compound	space group	theory	remark	direction-averaged hole mass mh (harmonic mean) [m₀]
monoclinic Bi3Cs3S3SeTe2	Cm	r2SCAN+rVV10	doubtful	0.941